Simulation summary

Task: estimate the GGA-PBEsol result for a HfTaC₂(110) slab (P4/mmm, #123) (6.8 Å film).
Answer: average distance from each atom to its closest neighbor 2.202 Å, z_max − z_min of the slab's atomic positions 4.584 Å and minimum nearest-neighbour distance 2.088 Å

Q: What does r2SCAN meta-GGA give for a TiW(100) slab (Cmmm, #65) (6.3 Å film)?
A: The average distance from each atom to its closest neighbor is 2.635 Å, the z_max − z_min of the slab's atomic positions is 4.711 Å and the minimum nearest-neighbour distance is 2.614 Å.